Q: What does HSE06 hybrid DFT give for the (001) surface of orthorhombic SrIrO$_{3}$ (5.5 Å film) (remark: doubtful: it includes the strain energy of another functional's geometry)?
A: The surface energy γ is 1.16 J/m².

Task: estimate the r2SCAN meta-GGA result for the (110) surface of V3Rh2Pt (space group P4/mmm) (5.7 Å film).
Answer: work function 4.72 eV

Q: What does rVV10 give for TiIrCoAl (space group P4mm)?
A: The N(E) within ~0.4 eV of E$_{F}$ is 0.807 states/eV per atom.

Task: estimate the GGA-PBEsol result for Hg$_{2}$SnGeP$_{4}$ (space group I$\bar{4}$, #82).
Answer: enthalpy of formation 0.01 eV per atom

Q: What does SG4 give for the (100) surface of Cu$_{5}$Ge (space group C2/m, #12) (3.8 Å film)?
A: The theoretical bandgap is 0.00 eV.

Task: estimate the mBEEF result for Cl substituting for N (next to 3 Mo and 3 Ru) in Mo2CrRuN4 (space group P-3m1) (1 in 16).
Answer: N(E) within ~0.4 eV of E$_{F}$ 0.535 states/eV per atom, spin polarization P close to the Fermi level -6.59 %, total spin moment per cell 10.9 μ_B and maximum site-projected spin moment 2.703 μ_B

Q: What does GGA-PBEsol give for the (10$\bar{1}$1) surface of Ag$_{5}$Cu$_{4}$ (space group P$\bar{3}$m1, #164) (9.5 Å film)?
A: The N(E) within ~0.2 eV of E$_{F}$ is 0.282 states/eV per atom.

Q: What does HISS give for SrPtPd$_{2}$As (space group C2/m, #12)?
A: The N(E) within ~0.4 eV of E$_{F}$ is 0.352 states/eV per atom.

Task: estimate the r2SCAN+rVV10 result for the (10$\bar{1}$1) surface of BaBi$_{2}$O$_{6}$ (space group P$\bar{3}$1m, #162) (11.1 Å film).
Answer: surface energy γ 0.83 J/m²

Task: estimate the r2SCAN meta-GGA result for CuAuAg$_{3}$ (space group C2/c, #15).
Answer: crystal density 11.92 g/cm^3, average nearest-neighbor distance ⟨d$_{NN}$⟩ 2.787 Å, lattice parameter along the a axis 4.960 Å, unit cell dimension b 14.12 Å, cell length c 4.966 Å and conventional unit cell angle β 110.7 deg

Q: What does r2SCAN meta-GGA give for Ru substituting for Rh in Rh4GaAl3 (space group P4/mmm) (1 in 16)?
A: The lattice parameter along the a axis is 4.217 Å, the cell length c is 5.965 Å, the doped-site bond distance d$_{avg}$, averaged over the 8 nearest neighbours is 2.563 Å and the volumetric strain based on volume per atom is -0.104 %.

Q: What does SevenNet-l3i5 (machine-learned potential) give for TlHgCl$_{3}$ (space group Pnma, #62)?
A: The enthalpy of formation is -0.83 eV per atom.

Q: What does HISS give for the (010) surface of Mg$_{2}$GeSiO$_{6}$ (space group P2$_{1}$/c, #14) (5.0 Å film)?
A: The theoretical bandgap is 5.41 eV.

Task: estimate the r2SCAN meta-GGA result for the (100) surface of AgIn5Sb (space group I4mm) (4.9 Å film) (remark: doubtful).
Answer: N(E) within ~0.2 eV of E$_{F}$ 0.401 states/eV per atom

Task: estimate the MS-PBEl result for a neutral vacancy on the titanium sublattice (VTi) (site 2 of 3) in Ti$_{4}$Mo$_{3}$Al$_{9}$ (space group P4/mmm, #123) (32-atom cell, from the pure elements) (remark: doubtful: it includes the strain energy of another functional's geometry).
Answer: formation energy 1.78 eV

Q: What does r2SCAN meta-GGA give for the (11$\bar{2}$0) surface of Si$_{4}$C$_{3}$Sn (space group R3m, #160) (6.6 Å film)?
A: The surface energy γ is 1.42 J/m².

Q: What does rVV10+SOC give for MnSnS$_{4}$ (space group P2/m, #10)?
A: The theoretical bandgap is 0.00 eV.

Q: What does HSEsol give for the (100) surface of EuFCl (space group P4/nmm, #129) (4.0 Å film)?
A: The electron affinity χ is 1.91 eV.

Task: estimate the TM result for a manganese atom occupying a chromium lattice site (MnCr) in CrAuF$_{6}$ (space group R$\bar{3}$, #148) (1 in 4).
Answer: total spin moment per cell 5 μ_B and maximum site-projected spin moment 2.732 μ_B

Task: estimate the vdW-DF2 result for Ga$_{2}$Al$_{2}$TeSe$_{3}$ (space group P3m1, #156).
Answer: theoretical widest DOS gap near the Fermi level E$_{F}$ 0.827 eV and theoretical highest occupied to lowest unoccupied eigenvalue gap 0.827 eV

Q: What does r2SCAN+SOC give for Sr$_{2}$Zn$_{4}$AlSn$_{3}$ (space group P$\bar{4}$m2, #115)?
A: The N(E) within ~0.4 eV of E$_{F}$ is 0.217 states/eV per atom.

Q: What does HSE12 give for Ru$_{4}$Rh$_{3}$ (space group P6$_{3}$/m, #176)?
A: The N(E) within ~0.4 eV of E$_{F}$ is 0.693 states/eV per atom.

Q: What does TM give for the (110) surface of HfZrGa2 (space group I41md) (5.4 Å film)?
A: The N(E) within ~0.2 eV of E$_{F}$ is 0.788 states/eV per atom.

Task: estimate the GGA-PBEsol result for BaZrSn$_{2}$O$_{7}$ (space group C2, #5).
Answer: hole effective mass (harmonic mean over directions) 2.611 m_0

Q: What does HSE06 hybrid DFT give for a neutral H interstitial in YPdAl5 (space group P4/mmm) (28-atom cell, from the pure elements) (remark: doubtful: it includes the strain energy of another functional's geometry)?
A: The formation energy is 0.19 eV.

Q: What does GGA-PBEsol give for a neutral La-on-Ca antisite in CaLa2Zn (space group P4/mmm) (32-atom cell)?
A: The N(E) within ~0.4 eV of E$_{F}$ is 1.244 states/eV per atom.

Q: What does r2SCAN meta-GGA give for Te substituting for P (next to 4 Ga) in InGa3P4 (space group Amm2) (1 in 16)?
A: The lattice parameter along the a axis is 3.978 Å, the unit cell dimension b is 7.952 Å, the cell length c is 11.26 Å, the doped-site bond distance d$_{avg}$, averaged over the 4 nearest neighbours is 2.717 Å and the volumetric strain based on volume per atom is 3.140 %.

Q: What does r2SCAN meta-GGA give for a silver atom occupying a rhodium lattice site (AgRh) in RhSn$_{2}$ (space group I4/mcm, #140) (1 in 8)?
A: The lattice parameter along the a axis is 6.477 Å, the cell length c is 5.753 Å, the doped-site bond distance d$_{avg}$, averaged over the 10 nearest neighbours is 2.898 Å and the volumetric strain based on volume per atom is 2.096 %.

Task: estimate the DFT-LDA result for a bismuth atom occupying a titanium lattice site (BiTi) (site 1 of 2) in ZrTi$_{3}$N$_{4}$ (space group Pmmm, #47) (1 in 12).
Answer: N(E) within ~0.4 eV of E$_{F}$ 0.372 states/eV per atom

Q: What does HSE06 hybrid DFT give for CaLa$_{2}$HfO$_{6}$ (space group P2$_{1}$/c, #14)?
A: The lattice parameter along the a axis is 5.772 Å, the unit cell dimension b is 5.995 Å, the cell length c is 10.14 Å, the crystal density is 6.802 g/cm^3, the average nearest-neighbor distance ⟨d$_{NN}$⟩ is 2.164 Å and the conventional unit cell angle β is 124.5 deg.

Q: What does r2SCAN+rVV10 give for the (010) surface of TiMnSb (space group Pnma) (7.6 Å film) (remark: doubtful)?
A: The net magnetization is 0.67 μB/atom.

Task: estimate the HSE06 hybrid DFT result for CdHgZn$_{2}$Se$_{4}$ (space group Pm, #6) (remark: doubtful).
Answer: hole effective mass (harmonic mean over directions) 0.265 m_0